Computed values

When LaNi₂In (space group R3̄m) is calculated with vdW-DF-C09, the D(E) averaged from about 0.2 eV below to about 0.2 eV above EF is 0.702 states/eV per atom and the avg. Fermi velocity vF is 4.084 10⁵ m/s. We ran DFT (PBEsol) on Co₂ZrGe₂ (space group I4/mmm) (-0.8% biaxial strain in the (110) plane) and found that its D(E) averaged from about 0.2 eV below to about 0.2 eV above EF is 0.627 states/eV per atom, its elastic strain energy is 2.071 meV atom⁻¹ and its half-trace of the in-plane stress tensor (compression negative) is -2.929 GPa. When SrCuPF (space group P4/nmm) (on the lattice of SrCuAsF) is calculated with r2SCAN meta-GGA, the D(E) averaged from about 0.2 eV below to about 0.2 eV above EF is 0.344 states/eV per atom. We ran HSE06 hybrid DFT on ordered Ba₀.₅Ca₀.₅SbN (space group P4̄m2) (remark: doubtful) and found that its D(E) averaged from about 0.2 eV below to about 0.2 eV above EF is 0.309 states/eV per atom. When CoPdSi₂ (space group Pmc2₁) (on the lattice of IrPdSi2) is calculated with optB86b-vdW, the D(E) averaged from about 0.2 eV below to about 0.2 eV above EF is 0.320 states/eV per atom. We ran HSE06 hybrid DFT on VFeSb (space group P6₃/mmc) (+3% uniaxial strain along [1-100]) and found that its D(E) averaged from about 0.2 eV below to about 0.2 eV above EF is 0.336 states/eV per atom. We ran DFT (PBEsol) on W₂MoCr (space group Fm3̄m) (on the lattice of V2MoCr) and found that its D(E) averaged from about 0.2 eV below to about 0.2 eV above EF is 0.486 states/eV per atom, its avg. Fermi velocity vF is 4.192 10⁵ m/s and its max. atomic spin moment ms is 0.000 μB. We ran HSE06 hybrid DFT on MnPt₂ (space group Immm) (remark: not the ground state) and found that its D(E) averaged from about 0.2 eV below to about 0.2 eV above EF is 0.480 states/eV per atom, its near-EF spin polarization is -10.25 % and its max. atomic spin moment ms is 4.380 μB.